Crystal  Symmetry  Method  Result
BaDy$_{2}$Te$_{4}$  Pnma, no. 62  r²SCAN+rVV10  average QTAIM atomic volume of Ba 28.5 Å^3; average QTAIM atomic volume of Dy 17.9 Å^3; average QTAIM atomic volume of Te 45.4 Å^3
BiHfZrO6  Cmm2  DFT-r2SCAN  average QTAIM atomic volume of Bi 14.9 Å^3; average QTAIM atomic volume of Hf 10.2 Å^3; average QTAIM atomic volume of Zr 10.3 Å^3; average QTAIM atomic volume of O 14.4 Å^3
CuMnO$_{8}$Se$_{2}$  C2/m, no. 12  r²SCAN+U  average QTAIM atomic volume of Cu 10.4 Å^3; average QTAIM atomic volume of Mn 10.3 Å^3; average QTAIM atomic volume of Se 7.8 Å^3; average QTAIM atomic volume of O 13.9 Å^3
epsilon-FeHO$_{2}$  -  r²SCAN+U  average QTAIM atomic volume of Fe 7.7 Å^3; average QTAIM atomic volume of O 12.2 Å^3; average QTAIM atomic volume of H 1.3 Å^3